First-principles data

According to DFT (PBEsol), the (001) surface of orthorhombic Pd<sub>5</sub>CoFe<sub>6</sub> (Immm) (11.2 Å film) has a magnetic moment of 1.7 μB/atom.
According to DFT (r2SCAN), the (110) surface of orthorhombic BiInCuCo (Pmc2<sub>1</sub>) (6.4 Å film) has a magnetic moment of 0.3 μB/atom.
At the HISS level, a slab cut parallel to the (110) plane of Fe<sub>2</sub>Ge (about 11 Å thick, with Mn for the outermost Fe) shows a magnetic moment of 2.2 μB/atom.
At the DFT (PBEsol) level, the (10-10) surface of Cs2UI6 (P-3m1) (14.3 Å film) shows a magnetic moment of 0.2 μB/atom.
According to DFT (PBEsol), a 2D form of trigonal VCl<sub>3</sub> (P-31m) (2 layers) has a magnetic moment of 0.5 μB/atom.
According to hybrid DFT (HSE06), the (100) surface of tetragonal Al<sub>4</sub>Ni<sub>3</sub>Ti (I4/mmm) (9.7 Å film) has a magnetic moment of 0.3 μB/atom.
According to hybrid DFT (HSE06), tetragonal Ni<sub>5</sub>Co (P4/mmm) has a magnetic moment of 1.0 μB/atom.
According to DFT (LDA), MnPt4Zn3 (Pmmm) has a magnetic moment of 0.6 μB/atom.
According to DFT (LDA), a 2D form of monoclinic GaCrSe<sub>3</sub> (P2<sub>1</sub>/m) (1 layer) has a magnetic moment of 0.6 μB/atom.
According to DFT (PBEsol), the (100) surface of tetragonal CuNi<sub>2</sub>Co (I4/mmm) (5.2 Å film) has a magnetic moment of 0.8 μB/atom.
According to DFT (PBEsol), the (11-20) surface of trigonal VMnRbCl<sub>6</sub> (P312) (9.5 Å film) has a magnetic moment of 0.8 μB/atom.
At the hybrid DFT (HSE06) level, rhombohedral NiPt<sub>3</sub> (R-3m) shows a magnetic moment of 0.5 μB/atom.
According to DFT (PBEsol), Sr2MnBiO6 (C2/m) has a magnetic moment of 0.3 μB/atom.
According to hybrid DFT (HSE06), the (100) surface of monoclinic Pd<sub>2</sub>Co<sub>5</sub> (C2/m) (8.4 Å film) (remark: doubtful: the cells may be in different spin or electronic states, so their differences needn't come from the stated change) has a magnetic moment of 1.6 μB/atom.
According to r²SCAN+D3(BJ)+SOC, rhombohedral VZrHfSe<sub>6</sub> (R3) (remark: doubtful: the cells may be in different spin or electronic states, so their differences needn't come from the stated change) has a magnetic moment of 0.1 μB/atom.
At the HSEsol level, a sheet of HfVS2Se2 (Cm) (1 layer) shows a magnetic moment of 0.2 μB/atom.